DFT results

* Cd2Ge2PBi3 (C2): PET-OMat-S (machine-learned potential) ΔE_f 0.11 eV per atom
* Rb2TeCl2Br4(101) slab (I4/m), 18.3 Å film: HSEsol+SOC ionization energy 6.50 eV
* Mg2Co3Ga, (10-10) film, about 8 Å thick (on the ordered crystal's own axes): HSE06 net spin moment 0.98 μB/atom
* CaPt4P2 (P42/mnm), neutral Ca-on-Pt antisite, 28-atom cell: LDA DOS within ~0.4 eV of E_F 0.426 states/eV per atom
* GaAl4PSb4 (Cm): HSE06 theoretical maximum gap around the Fermi energy 1.081 eV, theoretical occupied-unoccupied gap 1.081 eV
* M'-GdTaO4: PBE0-1/3 theoretical maximum gap around the Fermi energy 7.330 eV, theoretical occupied-unoccupied gap 7.330 eV, maximum spin magnetic moment on a single atom 6.949 μB
* Sc3GaN4 (Pmmm), silicon atom occupying a nitrogen lattice site (site 4 of 5), 6.25% Si: r2SCAN (remark: doubtful) net spin magnetization integrated over the cell 0.200 μB, maximum spin magnetic moment on a single atom 0.062 μB
* Hg2ZnTe3(11-20) slab (P3m1), 6.7 Å film: r2SCAN electron affinity χ 3.92 eV
* BaIrRhB2 (I-4m2): MS-B86bl (remark: doubtful: it includes the strain energy of another functional's geometry) ΔE_f -0.47 eV per atom
* TiCo2Pt (P4/mmm): SOGGA DOS within ~0.4 eV of E_F 1.053 states/eV per atom
* Ni4Cu3Al (Pmm2), neutral Cu vacancy (site 3 of 3), 32-atom cell: mBEEF DOS within ~0.4 eV of E_F 0.765 states/eV per atom
* Ta3VFe4P4 (Pm): r2SCAN ρ 10.70 g/cm^3, average nearest-neighbour interatomic distance 2.322 angstrom, cell parameter a 6.037 angstrom, unit cell dimension b 3.545 angstrom, c lattice constant 6.822 angstrom, conventional unit cell angle β 90.20 degrees
* YPtP (P-6m2), Sc substituting for Y, 1 in 12: PBEsol DOS within ~0.4 eV of E_F 0.396 states/eV per atom
* FePb2C6N6 (P-3), sheet, 1 layer: HSE06 theoretical smallest direct gap 4.723 eV
* RhCoPt2 (R-3m): PBEsol longitudinal acoustic velocity (polycrystalline average) 5.073 km s⁻¹, v_t (polycrystal) 2.682 km s⁻¹, Debye temperature from elastic wave velocities 373.2 K
* SrTiIr (P4/nmm), Mo substituting for Ti, 1 in 8: LDA DOS within ~0.4 eV of E_F 0.917 states/eV per atom
* ZrTiPt2Si2 (P-4m2), neutral silicon vacancy defect (site 2 of 2), 48-atom cell: DSH theoretical maximum gap around the Fermi energy 0.611 eV, theoretical occupied-unoccupied gap 0.369 eV
* MoMn2Al(110) slab (P4/mmm), 4.2 Å film: r2SCAN (remark: doubtful) surface formation energy 1.84 J/m^2
* La5YBi2Te4 (C2): r2SCAN atomic volume 34.3 Å³ per atom
* YZrB4 (P6/mmm): PET-MAD-S 1.6 (machine-learned potential) ΔE_f -0.86 eV per atom
* LiCu2TaSe2S2 (P2): HSE06 (remark: doubtful) average electron effective mass 0.96 mₑ
* Ba2Cu2BiS5 (C2/m), (010) surface, 4.0 Å film: r2SCAN DOS within ~0.2 eV of E_F 0.502 states/eV per atom
* Ca2Ti3O8 (C2/m), scandium atom occupying a calcium lattice site, 1 in 8: HSE06 (remark: doubtful) net spin magnetization integrated over the cell 0.000 μB, maximum spin magnetic moment on a single atom 0.000 μB
* Sn2Ge3Te5 (Cm), neutral copper interstitial, 40-atom cell, from the pure elements: LDA (remark: doubtful: it includes the strain energy of another functional's geometry) E_form 0.90 eV